DFT results

compound, case, functional, remark, core-level In 3d binding-energy shift (relative to its element's mean in the defect-free film) [eV]
amorphous In-Ga-Zn-O (In:Ga:Zn = 1:1:2), "In atom (neighbours O at 2.03, 2.05 and 2.05 Å; H at 1.81 Å; nearest metal Zn at 3.10 Å; 1.81 Å from the defect) at an O vacancy holding one H (charge +1; as H on metal; the missing O was bonded to 1 In, 1 Ga and 2 Zn; nearest metals In at 2.0 Å, Zn at 2.3 Å, Zn at 2.4 Å, Ga at 2.7 Å and Zn at 3.5 Å)", r2SCAN ΔSCF, "not checked against measurements; a learned potential made the glass; includes a lasting rearrangement of the glass; without the cell's charged background, about 0.2 eV higher per unit of positive charge", 0.56